| Compound | System | Method | Remark | Result |
|---|---|---|---|---|
| adsorbate-free Pt(111) | C atom (bonded to 3 H and N; one of 6 alike) of intact adsorbed HfCp(NMe2)3, areal coverage of 0.94 per square nanometer | r2SCAN ΔSCF on r2SCAN+rVV10 geometries | its lab check passed, but had no case like this | C 1s BE (vs. E_F, one-point calibration to experiment) 285.19 eV |
| beta-Si₃N₄ (0001) (clean surface) | C atom (bonded to 2 H, N and C; C-N 1.52 Å, C-C 1.52 Å; one of 3 alike) of intact adsorbed SiH2(NEt2)2, areal coverage of 0.67 per square nanometer | r2SCAN ΔSCF on r2SCAN+rVV10 geometries | its lab check passed, but had no case like this; the surface is metastable, as it has a lower form; partly dissociated, with a bond stretched by over 18%; at best metastable, as a reacted form is lower | C 1s BE (vs. E_vac of the adsorbate-free surface, one-point calibration to experiment) 291.48 eV |
| bare hexagonal La2O3(0001) | C atom (bonded to H and 2 C, and to La of the surface) of intact adsorbed hexafluoroacetylacetone (enol), coverage 0.83 per nm² | HSE06 ΔSCF on r2SCAN+rVV10 geometries | its lab check passed, but had no case like this; a little less sure, as it converged slowly | C 1s BE (vs. E_vac of the adsorbate-free surface, one-point calibration to experiment) 289.02 eV |
| α-cristobalite SiO₂ (101) with silanol number α_OH = 4.9 nm⁻² (single silanols) | C atom (in C8H23OSb2Si2; bonded to 3 H and Si; one of 6 alike) of the adsorbed product of the step O-Sb(OEt)2* + Sb(SiMe3)3 → O-Sb(OEt)(Sb(SiMe3)2)* + SiMe3(OEt) (earlier: Sb(OEt)3 binds at O-H and loses OEt as EtOH), areal coverage of 0.61 per square nanometer | HSE06 ΔSCF on r2SCAN+rVV10 geometries | its lab check passed, but had no case like this; the product may have lower forms; less sure, as electrons probably drifted into a level that the hole pulls down | C 1s BE (vs. E_vac of the adsorbate-free surface, one-point calibration to experiment) 289.85 eV |